Computed values

We ran r²SCAN+rVV10 on Ba2SbS3 in Immm and found that its Ba 5p electron count per atom (filled states) is 6.0, its occupied Ba 5p band centre relative to E_F is -13.08 eV, its Sb 5s electron count per atom (filled states) is 1.9, its occupied Sb 5s band centre relative to E_F is -8.44 eV, its Sb 5p electron count per atom (filled states) is 2.8 and its S 3p electron count per atom (filled states) is 5.1.
When URuSb₂ in #129 is calculated with r2SCAN, the U 6d electron count per atom (filled states) is 2.8, the U 5f electron count per atom (filled states) is 3.0, the occupied U 5f band centre relative to E_F is -0.90 eV, the Ru 4d electron count per atom (filled states) is 7.4, the occupied Ru 4d band centre relative to E_F is -2.51 eV and the Sb 5s electron count per atom (filled states) is 1.5.
When K₃LaAc₂Te₆ in #12 is calculated with r²SCAN+rVV10, the K 3p electron count per atom (filled states) is 6.0, the barycentre of the filled part of the K 3p band referenced to the valence band edge E_v is -13.26 eV, the La 5d electron count per atom (filled states) is 1.8, the La 4f electron count per atom (filled states) is 0.2, the barycentre of the filled part of the La 4f band referenced to the valence band edge E_v is -0.60 eV and the Ac 6d electron count per atom (filled states) is 1.8.
We ran r2SCAN on YCu₂Ga₃ in #12 and found that its Ga 4p electron count per atom (filled states) is 2.4 and its occupied Ga 4p band centre relative to E_F is -3.49 eV.
When LiAmSe₂ in #166 is calculated with r2SCAN, the Am 6d electron count per atom (filled states) is 2.0, the Am 5f electron count per atom (filled states) is 6.5, the occupied Am 5f band centre relative to E_F is -0.73 eV, the Se 4p electron count per atom (filled states) is 4.6 and the occupied Se 4p band centre relative to E_F is -2.35 eV.
We ran r²SCAN+rVV10 on Ra4Pd in P2/m and found that its Pd 4d electron count per atom (filled states) is 9.7 and its occupied Pd 4d band centre relative to E_F is -3.04 eV.
We ran r2SCAN on Sc₆RhCu₅ in #65 and found that its Sc 3d electron count per atom (filled states) is 1.9, its occupied Sc 3d band centre relative to E_F is -2.00 eV, its Rh 4d electron count per atom (filled states) is 8.4, its occupied Rh 4d band centre relative to E_F is -2.78 eV, its Cu 3d electron count per atom (filled states) is 9.7 and its occupied Cu 3d band centre relative to E_F is -3.35 eV.
We ran r2SCAN on YPuO2Te in I4mm and found that its O 2p electron count per atom (filled states) is 4.8, its barycentre of the filled part of the O 2p band referenced to the valence band edge E_v is -4.97 eV, its Te 5s electron count per atom (filled states) is 1.6, its barycentre of the filled part of the Te 5s band referenced to the valence band edge E_v is -11.32 eV, its Te 5p electron count per atom (filled states) is 4.6 and its barycentre of the filled part of the Te 5p band referenced to the valence band edge E_v is -2.79 eV.
We ran r2SCAN on LaC₆N₉ (lanthanum dicyanamide) in #63 and found that its La 5d electron count per atom (filled states) is 1.2, its barycentre of the filled part of the La 5d band referenced to the valence band edge E_v is -4.00 eV, its La 4f electron count per atom (filled states) is 0.2, its barycentre of the filled part of the La 4f band referenced to the valence band edge E_v is -2.89 eV, its C 2p electron count per atom (filled states) is 2.1 and its barycentre of the filled part of the C 2p band referenced to the valence band edge E_v is -4.48 eV.
We ran r²SCAN+U on Sr₆AlMo₃O₁₄ in #5 and found that its Al 3p electron count per atom (filled states) is 0.6, its barycentre of the filled part of the Al 3p band referenced to the valence band edge E_v is -5.04 eV, its Mo 4d electron count per atom (filled states) is 3.7, its barycentre of the filled part of the Mo 4d band referenced to the valence band edge E_v is -4.36 eV, its O 2p electron count per atom (filled states) is 5.1 and its barycentre of the filled part of the O 2p band referenced to the valence band edge E_v is -3.66 eV.
We ran r2SCAN on Co₅Sn₇ in #107 and found that its Co 3d electron count per atom (filled states) is 8.0, its occupied Co 3d band centre relative to E_F is -1.69 eV, its Sn 5s electron count per atom (filled states) is 1.4, its occupied Sn 5s band centre relative to E_F is -7.65 eV, its Sn 5p electron count per atom (filled states) is 2.7 and its occupied Sn 5p band centre relative to E_F is -3.80 eV.
We ran r2SCAN on MgCd3O4 in Cmmm and found that its Cd 4d electron count per atom (filled states) is 9.9, its barycentre of the filled part of the Cd 4d band referenced to the valence band edge E_v is -7.12 eV, its O 2p electron count per atom (filled states) is 5.4 and its barycentre of the filled part of the O 2p band referenced to the valence band edge E_v is -2.51 eV.
We ran r2SCAN on RbH₂BrF₈ in #12 and found that its Rb 4p electron count per atom (filled states) is 6.0, its barycentre of the filled part of the Rb 4p band referenced to the valence band edge E_v is -7.57 eV, its H 1s electron count per atom (filled states) is 0.2, its barycentre of the filled part of the H 1s band referenced to the valence band edge E_v is -6.12 eV, its Br 4p electron count per atom (filled states) is 2.2 and its barycentre of the filled part of the Br 4p band referenced to the valence band edge E_v is -7.13 eV.
We ran r²SCAN+rVV10 on Y₆AuTe₃Se₂ in #12 and found that its Te 5p electron count per atom (filled states) is 4.6, its occupied Te 5p band centre relative to E_F is -4.25 eV, its Se 4p electron count per atom (filled states) is 4.6 and its occupied Se 4p band centre relative to E_F is -4.96 eV.
When SnTeSe₄ in #10 is calculated with r²SCAN+rVV10, the Se 4p electron count per atom (filled states) is 4.4 and the occupied Se 4p band centre relative to E_F is -2.55 eV.
We ran r²SCAN+rVV10 on TlAgZrSe₃ in #11 and found that its Se 4p electron count per atom (filled states) is 4.6 and its barycentre of the filled part of the Se 4p band referenced to the valence band edge E_v is -2.63 eV.